Crystal, System, Method, Remark, Length of the new Si-O bond in the product [Å]
amorphous SiO2 surface with an OH density of 4.1 nm⁻², "reaction OH* + HCOOH → O2CH* + H2O, 1.45 nm² surface unit cell", r²SCAN+rVV10, one patch of a glass that a learned potential made; other bonds change too; the slab has a lower form, 1.68